With DD-RSH-CAM, we obtain for Cr at the Zr position in lead zirconium titanium oxide Pb2ZrTiO6 (space group R3m) (remark: less sure for a partly filled d or f shell; a charge may not be stable; this method missed its lab check) a (+2/+1) charge transition level above the VBM of 0.34 eV, a (+2/+1) charge transition level below the CBM of 4.05 eV, a (+1/0) charge transition level above the VBM of 0.41 eV, a (+1/0) charge transition level below the CBM of 3.98 eV, a (0/−1) charge transition level above the VBM of 0.52 eV and a (0/−1) charge transition level below the CBM of 3.87 eV.
With DD-r2SCAN, we obtain for a N vacancy adjacent to C at the N position in β-Si3N4 (global-minimum configuration found for each charge state) (remark: not checked against measurements) a (+2/0) charge transition level above the VBM of 1.62 eV, a shift per unit pressure of the (+2/0) defect level measured from the valence band edge, ET − EV of -25 meV/GPa and a pressure derivative of the (+2/0) level depth below the conduction-band minimum of 39 meV/GPa.
With r2SCAN with HSE06 band edges, we obtain for Sb on Be's site in wurtzite BeO (space group P63mc) (remark: the host's gap may be too narrow) a (+1/0) charge transition level above the VBM of 6.08 eV, a (+1/0) charge transition level below the CBM of 3.48 eV, a (0/−1) charge transition level above the VBM of 6.71 eV, a (0/−1) charge transition level below the CBM of 2.85 eV, a (−1/−2) charge transition level above the VBM of 7.63 eV and a (−1/−2) charge transition level below the CBM of 1.94 eV.
With dielectric-dependent range-separated hybrid r2SCAN, we obtain for Se-site vacancy in a freestanding two-dimensional GaSe monolayer (remark: such values missed their lab check) a (+2/+1) charge transition level above the VBM of 0.45 eV, a (+2/+1) charge transition level below the CBM of 3.29 eV, an ε(+2/+1) − E_vac of -6.34 eV, a (+1/0) charge transition level above the VBM of 0.87 eV, a (+1/0) charge transition level below the CBM of 2.87 eV and an ε(+1/0) − E_vac of -5.93 eV.
With rev-vdW-DF2, we obtain for O on Sn's site in free-standing monolayer SnO (remark: the same atoms are lower as another defect; such values missed their lab check) a (+1/0) charge transition level above the VBM of -0.18 eV, a (+1/0) charge transition level below the CBM of 3.23 eV, an ε(+1/0) − E_vac of -5.77 eV, a (0/−1) charge transition level above the VBM of 0.94 eV, a (0/−1) charge transition level below the CBM of 2.11 eV and an ε(0/-1) − E_vac of -4.64 eV.
With r2SCAN with HSE06 band edges, we obtain for Sr at the C position in 4H-SiC (space group P63mc) (Wyckoff 2a site, 4-fold coordinated by Si, mean neighbour distance 1.89 Å) (remark: a lower state may be missing; the host's gap may be too narrow) a (+2/+1) charge transition level above the VBM of 2.01 eV, a (+2/+1) charge transition level below the CBM of 1.12 eV, a (+1/−1) charge transition level above the VBM of 2.75 eV and a (+1/−1) charge transition level below the CBM of 0.39 eV.
With r2SCAN+rVV10 with HSE06 band edges + a hydrogenic model with r2SCAN's band mass, we obtain for an interstitial N atom in monoclinic As2Se3 (remark: a lower state may be missing) a (0/−1) charge transition level above the VBM of 0.08 eV and a (0/−1) charge transition level below the CBM of 1.92 eV.
With rev-vdW-DF2, we obtain for Ir substitutional at the W site of freestanding single-layer 2H-WSe2 (remark: such values missed their lab check) a (+2/+1) charge transition level above the VBM of -0.55 eV, a (+2/+1) charge transition level below the CBM of 2.15 eV, an ε(+2/+1) − E_vac of -5.86 eV, a (+1/0) charge transition level above the VBM of 0.53 eV, a (+1/0) charge transition level below the CBM of 1.07 eV and an ε(+1/0) − E_vac of -4.78 eV.